{"compound": "HgMgF4", "space_group": "Cmmm", "system": "ε_biax = +1.6% in the (100) plane", "method": "HSE06@PBE", "theoretical band gap Eg [eV]": 4.0}
{"compound": "Na2Ba6BiSbO12", "space_group": "R-3", "method": "PBE0@PBE", "theoretical band gap Eg [eV]": 4.6}
{"compound": "Cd4SeTe3", "space_group": "P4/mmm", "method": "DFT (PBE)", "theoretical band gap Eg [eV]": 0.0}
{"compound": "ScAsSe2Te", "system": "sheet", "method": "PW91", "theoretical band gap Eg [eV]": 0.3}
{"compound": "Ni2Pt2SiGe3", "space_group": "Pm", "method": "DFT (PBEsol)", "theoretical band gap Eg [eV]": 0.0}
{"compound": "Zn4CuMn3", "space_group": "Cmmm", "system": "[010]–[001] shear strain: +2.4%", "method": "DFT (PBEsol)", "theoretical band gap Eg [eV]": 0.0}
{"compound": "MoLaMgKO6", "space_group": "F-43m", "method": "HSE06@PBE", "theoretical band gap Eg [eV]": 3.8}
{"compound": "SnHgSeTe", "space_group": "R3m", "method": "r2SCAN+SOC", "theoretical band gap Eg [eV]": 0.0}